When the gas-phase reaction PH2(NEtMe) → PH2(NHMe) + C2H4 is calculated with r2SCAN-D4//PBE0-D3(BJ) (remark: not checked against measurements), the 298 K reaction enthalpy is 82.4 kJ mol⁻¹.
We ran PW6B95-D3(BJ)//ωB97X-D3(BJ) on NbF5 + Si2H6 → Nb(SiH3)F4 + SiH3F (silylation, gas phase) (remark: not checked against measurements) and found that its ΔHr(T = 298 K) is 28.3 kJ mol⁻¹.
When the gas-phase reaction Al(CH3CH(CH3)O)(CH3)2 + cyclo[NHSiH2NHSiH2] → Al(cyclo[NSiH2NHSiH2])(CH3CH(CH3)O)(CH3) + CH4 (second reactant: a molecular model of a silazane ring of two Si; surface modeled: silicon nitride) is calculated with PBE0-D3(BJ)//ωB97X-D3(BJ) (remark: not checked against measurements; a structure keeps a stray imaginary mode), the ΔHr(T = 298 K) is -117.3 kJ mol⁻¹.
When the gas-phase reaction Al(acac)Cl2 → AlCl2 + acac (acac: acetylacetonate) is calculated with ωB97M(2)//PBE0-D3(BJ) (remark: not checked against measurements), the ΔHr(T = 298 K) is 586.0 kJ mol⁻¹.